Simulation summary

Q: What does DFT (r2SCAN) give for the (114) surface of YIr2B2C (space group I4/mmm)?
A: The work function is 3.97 eV.

Task: estimate the DFT (r2SCAN) result for GaBe2AgS4 (space group I-42m, no. 121).
Answer: calculated band-gap energy 2.80 eV

Task: estimate the r2SCAN+rVV10 result for Li4CdIn3 (space group Im-3m).
Answer: incompressibility 38 GPa

Q: What does r2SCAN+rVV10 give for Hf4C3Sb (space group P6_3/mmc, no. 194)?
A: The V/N is 14.7 A^3/atom.

Q: What does r2SCAN+rVV10 give for BiSnCdSb (space group R3m, no. 160)?
A: The net magnetization is 0.00 Bohr magnetons per atom.

Task: estimate the DFT (r2SCAN) result for Gd2GaSbO7 (space group Imma).
Answer: net magnetization 0.00 Bohr magnetons per atom

Task: estimate the HSE06+D3 result for Ga2GeTe (space group I-42d, no. 122).
Answer: calculated minimum vertical gap between the valence and conduction bands 1.27 eV, ρ 5.51 g/cm³ and E_hull (compound itself excluded from the hull) -8 meV/atom

Task: estimate the DFT (r2SCAN) result for La4PtTe3 (space group Cmmm).
Answer: incompressibility 55 GPa

Task: estimate the DFT (r2SCAN) result for Rh3Cr (1 1 1) (space group Pm-3m, no. 221).
Answer: work function 4.83 eV

Task: estimate the r2SCAN+rVV10 result for Ba3Pt4Bi4 (space group Immm).
Answer: net magnetization 0.00 Bohr magnetons per atom

Q: What does DFT (r2SCAN) give for SnHf3O8 (space group P-1, no. 2)?
A: The net magnetization is 0.00 Bohr magnetons per atom.

Q: What does DFT (r2SCAN) give for InGeTe3 (space group R-3, no. 148) (remark: without LO-TO splitting)?
A: The maximum zone-center phonon frequency (no LO-TO splitting) is 280 cm^-1.

Q: What does DFT (r2SCAN) give for IrCoLa2O6 (space group P2_1/c, no. 14)?
A: The ρ is 8.34 g/cm³, the E_hull (compound itself excluded from the hull) is 26 meV/atom, the cohesive energy per atom is 6.08 eV atom⁻¹ and the N(EF) is 0.20 per eV per atom.

Q: What does DFT (r2SCAN) give for Ca3Au2Ge3 (space group Cmcm)?
A: The shear modulus G is 39 GPa and the elastic modulus (E) is 95 GPa.

Q: What does a learned potential, quasi-harmonic to first order, on a structure that the potential relaxed and DFT didn't give for calcium nickel nitride (space group P4_2/mmc, no. 131)?
A: The direction-averaged linear CTE at 300 K (MLIP) is 7.8 ×10⁻⁶ K⁻¹, the mean linear thermal expansion coefficient from 300 to 1000 K predicted by a machine-learning potential is 9.1 ×10⁻⁶ K⁻¹, the Grüneisen γ (300 K, ML potential) is 1.06, the thermal pressure coefficient αK_T at 300 K (MLIP) is 2.40 MPa/K, the lattice thermal expansion coefficient (1/a)(da/dT) at 300 K with an ML potential is 4.6 ×10⁻⁶ K⁻¹ and the linear thermal expansion coefficient along the b axis at 300 K from a machine-learned potential is 4.6 ×10⁻⁶ K⁻¹.

Task: estimate the PBEsol, with HSE06's band energies result for chalcopyrite lithium indium ditelluride (carriers: electrons).
Answer: best-axis electron mobility from a full-matrix-element calculation 320 cm² V⁻¹ s⁻¹, electron mobility perpendicular to the c axis in a tetragonal, trigonal or hexagonal crystal 320 cm² V⁻¹ s⁻¹, electron mobility μn parallel to c (tetragonal, trigonal or hexagonal symmetry) 250 cm² V⁻¹ s⁻¹, weighted electron mobility μ(m*_DOS/me)^(3/2) 35 cm² V⁻¹ s⁻¹, electron transport relaxation time τe 44 fs and thermopower magnitude at an electron density of 10¹⁸ cm⁻³ from the same model 290 μV K⁻¹

Task: estimate the hybrid DFT (HSE06) result for BaSr2(PO4)2 (space group R-3m).
Answer: phonon thermal conductivity along a at 300 K from the BTE with HSE06 force constants 1.21 W/m-K, κph,b (300 K, HSE06 BTE) 1.21 W/m-K, κL,c (300 K, BTE, HSE06) 1.25 W/m-K, thermal-conductivity-weighted median phonon mean free path at 300 K from HSE06 BTE calculations 3.0 nm, mean phonon thermal conductivity κph at 300 K for isotopically pure material (Boltzmann transport, HSE06) 1.23 W/m-K and fraction of the scattering of heat-carrying phonons arising from four-phonon (4ph) processes in an HSE06 Boltzmann transport calculation at 300 K 23.5 %

As measured, AlSb (F-43m) has a refractive index of 3.4 (zincblende, 300 K).
Q: What does r2SCAN with independent particles and HSE06's gap, at long wavelengths give for cubic aluminium antimonide?
A: The independent-particle birefringence Δn in the long-wavelength limit is 0.000 and the n(0) (IPA) is 3.16.

Task: estimate the DFT (r2SCAN) result for NiSr2Ba6 (space group Fm-3m, no. 225).
Answer: E_form 0.01 eV atom⁻¹

Task: estimate the r2SCAN+rVV10 result for ZrZnCl6 (space group P-31c, no. 163).
Answer: energy of the next band above the CBM at the same k-point, relative to the CBM 0.08 eV, minimum energy spacing between the highest and second-highest valence bands near the band edge 0.00 eV, smallest principal effective mass of holes 4.29 m_0, mh* along the heaviest direction 15.04 m_0, magnitude of the exchange splitting of the valence band edge 0.00 eV and splitting between the top two valence bands at the VBM 0.00 eV

Q: What does DFT (r2SCAN) give for Cu5Ti (space group F-43m, no. 216)?
A: The ρ is 8.12 g/cm³, the E_hull (compound itself excluded from the hull) is 58 meV/atom, the cohesive energy per atom is 4.04 eV atom⁻¹ and the N(EF) is 0.84 per eV per atom.

Experimentally, GeSe2 (phase not stated) has a formation enthalpy of -93.2 kJ/mol (single crystal, 298.15 K, mean of two discrepant calorimetric methods, uncertainty 12 kJ/mol, fluorine combustion).
Task: estimate the r2SCAN+rVV10 result for cristobalite-like germanium(IV) selenide (space group I-42d, no. 122).
Answer: E_form -0.30 eV atom⁻¹

Q: What does DFT (r2SCAN) give for BaAlGe (space group P-6m2)?
A: The ρ is 4.61 g/cm³, the E_hull (compound itself excluded from the hull) is -22 meV/atom, the cohesive energy per atom is 3.74 eV atom⁻¹ and the N(EF) is 0.46 per eV per atom.

Q: What does DFT (r2SCAN) give for MnPd3Ge2 (space group Pnma) (remark: the magnetic order is undecided)?
A: The net magnetization is 0.66 Bohr magnetons per atom.